First-principles data

compound	system	theory	Ga partial atomic charge (Hirshfeld) [e]	Hirshfeld charge on each tert-butyl ligand [e]
gaseous Ga(tBu)2⁻	singlet, anion of: bis(tert-butyl)gallium	ωB97X-D3(BJ)	-0.09	-0.45